Simulation summary

Task: estimate the HSE06@PBE result for a sheet of GaTeCl [Pnnm] (2 monolayers).
Answer: theoretical minimum vertical band gap 3.204 eV

Q: What does r2SCAN give for a neutral N vacancy in Hf2CN [P-3m1] (36-atom cell)?
A: The avg. 1NN radial relaxation around the defect (+ outward, − inward) is 0.056 Å and the displacement d_max of the most displaced host atom is 0.113 Å.

Task: estimate the PBEsol result for Hf2CO [R-3m].
Answer: lowest ω_opt(Γ) (< 0 if imaginary) 136.7 cm^-1

Experiment gives bulk AgGaO2 (β, cristobalite type) a band gap of 2.18 eV.
Task: estimate the WC result for a (11-20)-oriented surface of AgGaO2 (silver gallium oxide) [P3m1] (thickness t = 4.8 Å) (remark: doubtful: the cells may differ in a second way, such as a distortion that only some of them made, so their differences needn't come from the stated change).
Answer: theoretical VBM–CBM gap 1.07 eV

Q: What does PBEsol give for N on the O site (N_O) (next to 3 Si) in ordered Sn0.25Si0.75O2 [Cmmm] (1/32 substitution)?
A: The total magnetic moment per cell is 1 Bohr magnetons and the maximum local spin moment is 0.574 Bohr magnetons.

Task: estimate the PBE result for HgZn5S5Te [P3m1].
Answer: length of lattice vector a 3.960 Å and cell parameter along the c axis 19.93 Å

Q: What does PBE give for ordered Al0.75In0.25Sb [P-43m] (remark: doubtful)?
A: The static dielectric constant κ is 15.7.

Q: What does PBE give for a (001)-oriented surface of MnFe2 [Fmmm] (thickness t = 11.9 Å)?
A: The average DOS within approximately ±0.2 eV of the Fermi level is 1.174 states/eV per atom, the spin polarization near the Fermi level is 33.12 % and the maximum local spin moment is 2.355 Bohr magnetons.